Calculated properties

compound	symmetry	theory	remark	ΔH_mix relative to YRhC₂ (Amm2) and LaRhC₂ (Amm2) [meV per atom]
Rh₃YLa₂C₆	C2, monoclinic	SG4	doubtful: it includes the strain energy of another functional's geometry	14.72